Crystal	Space group	Method	Formation energy [eV atom⁻¹]
SnAsS	P3̄m1, No. 164	r2SCAN+rVV10	-0.12
RuIr₂O₇	P4₂/mmc, No. 131	r2SCAN+rVV10	-0.81
Sc₂SbTe₃	C2/m, No. 12	r2SCAN+rVV10	-1.17
AlHf₃N₅	P2₁/m, No. 11	r2SCAN meta-GGA	-1.79
Cu₂Sn₃SiN₄	P2₁, No. 4	r2SCAN+rVV10	-0.17
Cs₂In₃	I4/mmm, No. 139	r2SCAN+rVV10	-0.31
TiWN₃	Cmcm, No. 63	r2SCAN meta-GGA	-0.92
FrDy2AlO5	P212121	r2SCAN meta-GGA	-3.17
InGa5N4	R3m	r2SCAN meta-GGA	-0.40
Sn₅Si	P1̄, No. 2	r2SCAN meta-GGA	0.04
GeW2O6	Pm	r2SCAN meta-GGA	-2.01
MnFe	Pm3̄m, No. 221	r2SCAN meta-GGA	0.13
Zr₇B₃	P3̄m1, No. 164	r2SCAN meta-GGA	-0.45
Pt2IrO6	P-3m1	r2SCAN meta-GGA	-0.59
NdNiSb	F4̄3m, No. 216	r2SCAN meta-GGA	-0.94
Zr₂N₂Te	P3̄m1, No. 164	r2SCAN+rVV10	-1.70